Computed values

[r2SCAN on HSE06 geometries] ferroelectric orthorhombic hafnium oxide, complex formed by hafnium-site tantalum and oxygen-site nitrogen, charge state +1, total spin 1/2, O site with CN = 3 (avg. O–Hf 2.10 Å), point group ≈ C1 (remark: the electron may be partly the host's own): total spin-up minus spin-down population of the Hf atoms = -0.01 electrons, total spin-up minus spin-down population of the N atoms = 0.81 electrons, total spin-up minus spin-down population of the O atoms = 0.22 electrons, total spin-up minus spin-down population of the Ta atoms = -0.01 electrons